Calculated properties

When Cs2RbKCl4 [P2/m] is calculated with optPBE-vdW, the electron effective mass is 0.43 m₀.

When AuSr2P [R-3m] is calculated with rMS-RPBEl, the electron effective mass is 0.29 m₀.

When Pb4S2SeTe [Cm] is calculated with MS0 (remark: doubtful), the electron effective mass is 0.14 m₀.

We ran r²SCAN+D3(BJ) on PbIn2Br6 [R3] and found that its electron effective mass is 0.50 m₀.

We ran DFT-PBEsol on MgCaTe2 [Cmcm] and found that its electron effective mass is 0.48 m₀.

When ZnLiNaSe2 [P3m1] is calculated with AM05, the electron effective mass is 0.14 m₀.

When Ga6SbAs5 [Cm] is calculated with DFT (r2SCAN) (remark: doubtful), the electron effective mass is 0.17 m₀.

We ran DFT-PBEsol on HfRbCsCl6 [F-43m] and found that its electron effective mass is 1.75 m₀.

We ran DFT (r2SCAN) on AlK2H5 [P4/mmm] and found that its electron effective mass is 0.50 m₀.

When GeCd2Zn3O6 [R3] is calculated with HISS, the electron effective mass is 1.79 m₀.

When Zn4MgS3Te2 [Imm2] is calculated with vdW-DF-C09, the electron effective mass is 0.14 m₀.

When Ga3AlCa6As8 [P1] is calculated with DFT (r2SCAN), the electron effective mass is 0.40 m₀.